DFT results

* Sn6CuAu5 in R-3, no. 148: LDA (VWN) near-Fermi-level density of states (DOS, window half-width ≈ 0.4 eV) 0.365 states/eV per atom
* Ru3LaSi2 in P6/mmm, no. 191, substitutional Sb on the Si site, 25% Sb substitution: PBE+SOC (remark: doubtful: the average over energy may be far from the value at the Fermi level itself, and can even change the other way) near-Fermi-level density of states (DOS, window half-width ≈ 0.4 eV) 0.820 states/eV per atom
* Ru3Mo in P6_3/mmc, no. 194, neutral missing Ru atom, 24 atoms per supercell: r2SCAN+D3(BJ)-ATM near-Fermi-level density of states (DOS, window half-width ≈ 0.4 eV) 0.956 states/eV per atom
* Al4Ba in I4/mmm, no. 139: LDA near-Fermi-level density of states (DOS, window half-width ≈ 0.4 eV) 0.288 states/eV per atom
* Pd2GeSi in Pmn2_1, no. 31: GGA-PBE near-Fermi-level density of states (DOS, window half-width ≈ 0.4 eV) 0.283 states/eV per atom
* PtSSe in C2/m, no. 12, neutral missing S atom, 36 atoms per supercell: PBE+D3(BJ) near-Fermi-level density of states (DOS, window half-width ≈ 0.4 eV) 0.254 states/eV per atom
* Ti3Ta2Nb3C4 in P3m1, Cl substituting for C (site 1 of 4), 25% Cl: MS2 (remark: doubtful: the average over energy may be far from the value at the Fermi level itself, and can even change the other way) near-Fermi-level density of states (DOS, window half-width ≈ 0.4 eV) 0.713 states/eV per atom
* TiHf2C3 in P-3m1, no. 164, neutral missing Ti atom, 24 atoms per supercell: GGA-PBEsol near-Fermi-level density of states (DOS, window half-width ≈ 0.4 eV) 0.286 states/eV per atom
* GaInAsSb in P3m1, no. 156, substitutional Sn on the Sb site, (0001) biaxial strain ε∥ = +0.5% (ordered-cell indexing), 25% Sn: GGA-PBE near-Fermi-level density of states (DOS, window half-width ≈ 0.4 eV) 0.191 states/eV per atom
* Hg2K in Imma, no. 74, neutral interstitial Hg, 24 atoms per supercell: GGA-PBEsol near-Fermi-level density of states (DOS, window half-width ≈ 0.4 eV) 0.451 states/eV per atom
* TiMoS4 in P-6m2: revTPSS (remark: doubtful) near-Fermi-level density of states (DOS, window half-width ≈ 0.4 eV) 0.215 states/eV per atom
* Sn4As3 in R-3m, Si substituting for As (site 1 of 2), 1 in 12: r²SCAN (remark: doubtful) near-Fermi-level density of states (DOS, window half-width ≈ 0.4 eV) 0.328 states/eV per atom